Formula, Symmetry, Functional, Calculated smallest direct gap [eV]
orthorhombic NaIn2I3, "Immm, orthorhombic", HISS+SOC, 2.550